Computed values

We ran transition-state theory on rev-vdW-DF2//r²SCAN+rVV10 on the reaction O-H* + SiH2I2 → O-SiHI2* + H2 on methylated amorphous SiO2 with 2.8 Si-CH3/nm² and 1.4 OH/nm² (model of SiOCH) (lateral cell area 1.45 nm², under 10 Pa of gas) (remark: this method missed its lab check on sticking probabilities; one patch of a glass that a learned potential made; the slab may have a lower form; with estimated vibrations) and found that its log10 of the net rate per site in s⁻¹, ignoring competing reactions (150 °C) is -12.9, its log10 of the net rate per site in s⁻¹, ignoring competing reactions (250 °C) is -10.8, its log10 of the net rate per site in s⁻¹, ignoring competing reactions (350 °C) is -9.4 and its log10 of the net rate per site in s⁻¹, ignoring competing reactions (450 °C) is -8.3. When the reaction Mo(C6H6)2 → Mo(C6H6)* + C6H6* on bare W(110) (1.13 nm² cell, gas at 10 Pa) is calculated with transition-state theory on optB88-vdW//r²SCAN+rVV10 (remark: r2SCAN+rVV10 missed its lab check on sticking probabilities; a higher saddle may lie on the way; a structure isn't fully relaxed; crowded by its periodic images; the adsorbed molecule has a nearly broken bond; with estimated vibrations), the log10 of the net rate per site in s⁻¹, ignoring competing reactions (150 °C) is -2.0, the log10 of the net rate per site in s⁻¹, ignoring competing reactions (250 °C) is 1.0, the log10 of the net rate per site in s⁻¹, ignoring competing reactions (350 °C) is 3.0 and the log10 of the net rate per site in s⁻¹, ignoring competing reactions (450 °C) is 4.0. We ran transition-state theory on optB88-vdW//r²SCAN+rVV10 on the reaction [C7H5O]* + Ru(tmm)(CO)3 → [C7H5O]Ru(tmm)(CO)2* + CO (Ru(tmm)(CO)3 = tricarbonyl(trimethylenemethane)ruthenium) at a full inhibitor layer of benzaldehyde (bound by benzaldehyde → C7H5O* + ½ H2; 2.5 per nm²), less one molecule per cell, on clean Ru(0001) surface (lateral cell area 1.57 nm², under 10 Pa of gas) (remark: not checked against measurements; with estimated vibrations) and found that its log10 of the net rate per site in s⁻¹, ignoring competing reactions (150 °C) is -10.8, its log10 of the net rate per site in s⁻¹, ignoring competing reactions (250 °C) is -9.0 and its log10 of the net rate per site in s⁻¹, ignoring competing reactions (350 °C) is -7.7. When the reaction O-H* + Hf(NMe2)4 → O-Hf(NMe2)3* + HNMe2 (Hf(NMe2)4 = tetrakis(dimethylamido)hafnium) at a full inhibitor layer of aniline (bound by aniline + OH* → C6H6N* + H2O; 4.2 per nm²) on OH-terminated amorphous HfO2 (6.7 OH nm⁻²) (lateral cell area 1.19 nm², under 10 Pa of gas) is calculated with transition-state theory on optB88-vdW//r²SCAN+rVV10 (remark: not checked against measurements; a surface atom is drawn up, over an unknown barrier; an unconfirmed saddle; one patch of a glass that a learned potential made; with estimated vibrations), the log10 of the net rate per site in s⁻¹, ignoring competing reactions (150 °C) is -21.9, the log10 of the net rate per site in s⁻¹, ignoring competing reactions (250 °C) is -18.7 and the log10 of the net rate per site in s⁻¹, ignoring competing reactions (350 °C) is -16.6. We ran transition-state theory on rev-vdW-DF2//r²SCAN+rVV10 on the reaction [C3H7O]* + Mo(CO)6 → [C3H7O]Mo(CO)5* + CO at a full inhibitor layer of isopropanol (bound by iPrOH + OH* → C3H7O* + H2O; 3.6 per nm²) on OH-terminated amorphous Al2O3 (7.2 OH nm⁻²) (lateral cell area 1.11 nm², under 10 Pa of gas) (remark: not checked against measurements; one patch of a glass that a learned potential made; the slab has a lower form; with estimated vibrations) and found that its log10 of the net rate per site in s⁻¹, ignoring competing reactions (150 °C) is -18.8, its log10 of the net rate per site in s⁻¹, ignoring competing reactions (250 °C) is -15.2 and its log10 of the net rate per site in s⁻¹, ignoring competing reactions (350 °C) is -12.8. We ran transition-state theory on r²SCAN+rVV10 on the reaction N-H* + Mo(NMe2)4 → N-Mo(NMe2)3* + HNMe2 (Mo(NMe2)4 = tetrakis(dimethylamido)molybdenum) on amorphous Si3N4 with 4.3 NH2 and 4.3 NH per nm² (1.16 nm² cell, gas at 10 Pa) (remark: this method missed its lab check on sticking probabilities; a structure isn't fully relaxed; its edge-sharing tetrahedra may be unusually reactive; one patch of a glass that a learned potential made; the adsorbed and transition states count from slightly different forms of the surface; the slab has a lower form) and found that its log10 of the net rate per site in s⁻¹, ignoring competing reactions (150 °C) is -1.3, its log10 of the net rate per site in s⁻¹, ignoring competing reactions (250 °C) is -1.6, its log10 of the net rate per site in s⁻¹, ignoring competing reactions (350 °C) is -1.8 and its log10 of the net rate per site in s⁻¹, ignoring competing reactions (450 °C) is -1.9. When the reaction HfCl4 → HfCl3* + Cl* (opening one of the surface's Si-Si bonds) on Cl/Si(100)-(2×1) at one Cl per dimer atom (lateral cell area 1.18 nm², under 10 Pa of gas) is calculated with transition-state theory on r²SCAN+rVV10 (remark: this method missed its lab check on sticking probabilities; a higher saddle may lie on the way; a lower path may exist; the product can fall back, so it assumes a further step that takes 1 s; the saddle covers only part of the step; with estimated vibrations), the log10 of the net rate per site in s⁻¹, ignoring competing reactions (150 °C) is -35.7, the log10 of the net rate per site in s⁻¹, ignoring competing reactions (250 °C) is -31.2, the log10 of the net rate per site in s⁻¹, ignoring competing reactions (350 °C) is -28.2 and the log10 of the net rate per site in s⁻¹, ignoring competing reactions (450 °C) is -25.9. When the reaction MoOCl4 → MoOCl3* + Cl* on bare TiN(100) (1.16 nm² cell, gas at 10 Pa) is calculated with transition-state theory on rev-vdW-DF2//r²SCAN+rVV10 (remark: this method missed its lab check on sticking probabilities; other bonds change too; the adsorbed molecule has a nearly broken bond; the product can fall back, so it assumes a further step that takes 1 s), the log10 of the net rate per site in s⁻¹, ignoring competing reactions (150 °C) is 3.8, the log10 of the net rate per site in s⁻¹, ignoring competing reactions (250 °C) is 3.1, the log10 of the net rate per site in s⁻¹, ignoring competing reactions (350 °C) is 2.6 and the log10 of the net rate per site in s⁻¹, ignoring competing reactions (450 °C) is 2.3.